At the PBEsol ΔSCF on r²SCAN+rVV10 geometries level, a Cl atom (in C3H7Cl2HfO; bonded to Hf; accepting an H bond from O; one of 2 alike) of the adsorbed product of the step O-HfCl3* + iPrOH → O-HfCl2(OiPr)* + HCl (earlier: HfCl4 binds at O-H and loses Cl as HCl) on (101) surface of α-cristobalite SiO$_2$ with a single-silanol density of 4.9 nm⁻² (coverage 0.61 × 10¹⁴ cm⁻²) (remark: not checked against measurements; the product may have lower forms) shows a Cl 2p3/2 binding energy minus that of Cl bonded to Hf in gaseous HfCl$_4$ of -1.37 eV.

According to LAK on r²SCAN geometries, an O atom (bonded to 2 In, 1 Ga and 1 Zn; 3.51 Å from the defect) at an O vacancy (charge 0; the missing O was bonded to 2 In and 1 Ga; nearest metals Ga at 1.9 Å, In at 1.9 Å, In at 2.4 Å, Zn at 3.3 Å and Zn at 3.4 Å) in amorphous InGaZnO4 of low density (4.75 g/cm³) (remark: such values missed their lab check; a learned potential made the glass; the structure isn't a minimum in HSE06; the sign means little, as η is near 1) has a NQCC C_Q for ¹⁷O of -3.18 MHz.